MgScV2MoN5 (space group P63mc), (0001) surface | PBEsol | surface energy: 2.22 J m⁻²
Al2 H7 Li1 (110) (space group C2/c, #15) | r2SCAN | surface energy: 0.54 J m⁻²
Al1 N1 O4 (21-30) (space group P6_1, #169) | r2SCAN | surface energy: 0.47 J m⁻²
wurtzite CdO (space group P63mc), (20-21) surface | r2SCAN (remark: may be polar) | surface energy: 1.08 J m⁻² [measured: CdO (Fm-3m): mean surface energy 0.5 J/m² (rough surface enthalpy from heat of dissolution of powder, heat of solution calorimetry)]
N1 O1 P1 (001) (space group I2_12_12_1, #24) | r2SCAN | surface energy: 1.42 J m⁻²
S (40-41) (space group R-3, #148) | r²SCAN+D4 | surface energy: 0.17 J m⁻²
ScV2Pd4Sb4 (space group I-42m), (111) surface | r2SCAN | surface energy: 1.01 J m⁻²
Na2 Sn1 Zn1 (110) (space group Cmcm, #63) | r2SCAN | surface energy: 0.37 J m⁻²
Al2Ge2O7 (space group P-1), (10-1) surface | r2SCAN | surface energy: 1.29 J m⁻²
K1 O6 Os1 Sr1 Ti1 (211) (space group F-43m, #216) | r²SCAN+U | surface energy: 1.23 J m⁻²
Cu1 Lu1 O3 (001) (space group Pna2_1, #33) | r²SCAN+U (remark: may be polar) | surface energy: 1.01 J m⁻²
Cr6 Ge6 Hf1 Ti5 (111) (space group Amm2, #38) | r2SCAN | surface energy: 1.90 J m⁻²